HSE06 hybrid DFT gives Mn replacing B in BN (boron nitride) [F-43m] (charge +1, spin 1/2, about D2d symmetry, nucleus: B with 4 N at 1.56 Å, 5.12 Å from the atom with the most spin, mean of 4 alike) (remark: in a test radical the isotropic part was over 25% off the all-electron value) a boron-11 hyperfine tensor eigenvalue closest to zero of 0.19 MHz, a middle ¹¹B hyperfine tensor eigenvalue (ordered by magnitude) of 0.31 MHz, a largest-magnitude principal value of the ¹¹B hyperfine tensor of 0.77 MHz and a core contribution to A_iso(¹¹B) of -0.03 MHz.
optB86b-vdW on r²SCAN geometries predicts that bismuth impurity atoms dissolved in ZrB2 (zirconium boride) [P6/mmm] (chemical potentials bounded by the elemental phases or spontaneous vacancy formation, competing compounds not considered) (remark: the same calculation in r2SCAN missed its lab check; may not be converged with the cell's size; this route is in doubt) has an equilibrium activation energy Q for diffusion via Zr vacancies in the Zr-rich limit, measured from its lowest-energy site of 10.24 eV and an equilibrium E_a for Zr-vacancy-assisted diffusion from the ground-state site, B-rich of 7.08 eV.